Simulation summary

r²SCAN run on tetragonal MgInGaTe4 in I-4, no. 82 finished: total magnetic moment per atom = 0.00 μB/atom
r²SCAN run on cubic Ca3Ti5O12 in Ia-3d, no. 230 (remark: the magnetic order is undecided) finished: total magnetic moment per atom = 0.10 μB/atom
r²SCAN run on cubic PdSbAs in P2_13, no. 198 finished: total magnetic moment per atom = 0.00 μB/atom
r²SCAN run on cubic CoOs3 in Pm-3m, no. 221 finished: total magnetic moment per atom = 0.00 μB/atom
r²SCAN+rVV10 run on P2-NaCoO2 in P63/mmc finished: total magnetic moment per atom = 0.00 μB/atom
r²SCAN run on alpha-Dy (remark: 4f moments left out; the magnetic order is undecided) finished: total magnetic moment per atom = 0.60 μB/atom [experimental value: saturation moment per atom = 10.2 μB (0 K)]
r²SCAN run on trigonal PbCu2SiS4 in P3_221, no. 154 finished: total magnetic moment per atom = 0.00 μB/atom
vdW-DF3-opt2 run on monoclinic TiSe3 in P2_1/m, no. 11 finished: total magnetic moment per atom = 0.00 μB/atom
r²SCAN run on CaAg10Zn2 in Fmmm finished: total magnetic moment per atom = 0.00 μB/atom
r²SCAN+rVV10 run on Mo3Se3I in R-3 finished: total magnetic moment per atom = 0.00 μB/atom
HSEsol run on Sn2MoO6 in P42/mnm finished: total magnetic moment per atom = 0.00 μB/atom
r²SCAN run on orthorhombic Ti3GeO8 in C222, no. 21 finished: total magnetic moment per atom = 0.00 μB/atom
r²SCAN run on hexagonal Mg2Sn3O8 in P6_3mc, no. 186 finished: total magnetic moment per atom = 0.00 μB/atom
r²SCAN+rVV10 run on CsAgZrTe3 in Cmcm finished: total magnetic moment per atom = 0.00 μB/atom
r²SCAN+D4 run on rhombohedral GeSb2Te4 in R3m, no. 160 finished: total magnetic moment per atom = 0.00 μB/atom
r²SCAN run on hexagonal MnAl3 in P6_3/mmc, no. 194 finished: total magnetic moment per atom = 0.64 μB/atom
r²SCAN run on monoclinic Ba(N3)2 in P2_1/m, no. 11 finished: total magnetic moment per atom = 0.00 μB/atom
r²SCAN+rVV10 run on monoclinic Ba(O2)2 in C2/c, no. 15 finished: total magnetic moment per atom = 0.40 μB/atom
optB86b-vdW run on rhombohedral Pd3Te4 in R-3m, no. 166 finished: total magnetic moment per atom = 0.00 μB/atom
r²SCANh run on monoclinic ordered PbHf0.75Ti0.25O3 in Pm, no. 6 finished: total magnetic moment per atom = 0.00 μB/atom
r²SCAN run on AlB in R3m finished: total magnetic moment per atom = 0.00 μB/atom
r²SCAN run on LaIrO4 in P21/c (remark: the magnetic order is undecided) finished: total magnetic moment per atom = 0.00 μB/atom
r²SCAN+U run on monoclinic MnSiO3 in C2/c, no. 15 finished: total magnetic moment per atom = 0.00 μB/atom
r²SCANh run on tetragonal Li2TeO4 in P4_122, no. 91 finished: total magnetic moment per atom = 0.00 μB/atom